First-principles data

K<sub>3</sub>NdV<sub>2</sub>O<sub>8</sub> (P2<sub>1</sub>/m, No. 11) by r²SCAN -> average volume per atom 16 Å³ per atom
Ba<sub>2</sub>SnS<sub>4</sub> (P2<sub>1</sub>/c, No. 14) by G0W0@r2SCAN -> calculated difference between the direct and fundamental G0W0 band gaps without excitonic effects 0.00 eV
Sc<sub>3</sub>Sn<sub>4</sub>N<sub>2</sub> (P-3m1, No. 164), (0001) surface by r2SCAN+rVV10 -> WF 3.9 eV
FeIr<sub>2</sub> (Immm, No. 71) by r²SCAN -> formation energy of the most stable exchange antisite pair -0.28 eV